Computed values

Ru (P63/mmc), cleavage through a sheet of Al on Ru sites in the (0001) plane, 5.26 Al per nm² or 1 per 3 primitive cells of the plane, neutral cell, cut between atomic planes 2.13 Å apart | r2SCAN | decohesion stress at 0.25 Å opening without atomic relaxation: 29.1 GPa | decohesion stress at 0.45 Å opening without atomic relaxation: 35.3 GPa | decohesion stress at 0.5 Å opening without atomic relaxation: 35.5 GPa | decohesion stress at 0.65 Å opening without atomic relaxation: 34.2 GPa | decohesion stress at 0.9 Å opening without atomic relaxation: 28.8 GPa | decohesion stress at 1.4 Å opening without atomic relaxation: 17.0 GPa
titanium silicide TiSi₂ (Cmcm, orthorhombic), decohesion between adjacent (110) planes, C49 structure, axes a < c < b, cleaved across a 0.70 Å interplanar gap, both faces Ti-terminated | r2SCAN (remark: r2SCAN probably overstates the clean faces' magnetism) | decohesion stress at 0.15 Å opening without atomic relaxation: 15.2 GPa | decohesion stress at 0.3 Å opening without atomic relaxation: 24.0 GPa | decohesion stress at 0.45 Å opening without atomic relaxation: 28.1 GPa | decohesion stress at 0.56 Å opening without atomic relaxation: 28.9 GPa | decohesion stress at 0.6 Å opening without atomic relaxation: 28.9 GPa | decohesion stress at 0.8 Å opening without atomic relaxation: 26.5 GPa
MoSi2 (I4/mmm), cleavage through a sheet of Nb on Mo sites in the (001) plane, C11b structure, 2.44 Nb per nm² or 1 per 4 primitive cells of the plane, neutral cell, cut between atomic planes 1.33 Å apart, with Si outermost on both sides | r2SCAN | decohesion stress at 0.25 Å opening without atomic relaxation: 26.6 GPa | decohesion stress at 0.45 Å opening without atomic relaxation: 33.7 GPa | decohesion stress at 0.58 Å opening without atomic relaxation: 34.6 GPa | decohesion stress at 0.65 Å opening without atomic relaxation: 34.4 GPa | decohesion stress at 0.9 Å opening without atomic relaxation: 31.2 GPa | decohesion stress at 1.4 Å opening without atomic relaxation: 18.8 GPa
SiC (P6₃mc, hexagonal), decohesion between adjacent (101̄0) planes, wurtzite phase, interplanar distance 1.77 Å at the cut, each surface terminated by Si and C | r2SCAN | decohesion stress at 1.05 Å opening without atomic relaxation: 38.8 GPa | decohesion stress at 1.4 Å opening without atomic relaxation: 21.2 GPa | decohesion stress at 1.9 Å opening without atomic relaxation: 7.00 GPa | decohesion stress at 2.6 Å opening without atomic relaxation: 1.99 GPa | decohesion stress at 3.6 Å opening without atomic relaxation: 0.49 GPa
ZnTe (F-43m), cleavage on the (111) plane, cut between atomic planes 2.65 Å apart, with Zn outermost on one side and Te on the other | r2SCAN | decohesion stress at 0.15 Å opening without atomic relaxation: 5.44 GPa | decohesion stress at 0.3 Å opening without atomic relaxation: 8.28 GPa | decohesion stress at 0.45 Å opening without atomic relaxation: 9.71 GPa | decohesion stress at 0.6 Å opening without atomic relaxation: 10.2 GPa | decohesion stress at 0.68 Å opening without atomic relaxation: 10.1 GPa | decohesion stress at 0.8 Å opening without atomic relaxation: 10.1 GPa
Nb-Al compound NbAl₃ (I4/mmm, tetragonal), decohesion between adjacent (101) planes, D0₂₂, cleaved between planes 0.87 Å apart, Al-terminated on both sides | r2SCAN (remark: r2SCAN probably overstates the clean faces' magnetism) | decohesion stress at 0.15 Å opening without atomic relaxation: 13.2 GPa | decohesion stress at 0.3 Å opening without atomic relaxation: 21.5 GPa | decohesion stress at 0.45 Å opening without atomic relaxation: 26.3 GPa | decohesion stress at 0.6 Å opening without atomic relaxation: 28.5 GPa | decohesion stress at 0.67 Å opening without atomic relaxation: 28.7 GPa | decohesion stress at 0.8 Å opening without atomic relaxation: 28.1 GPa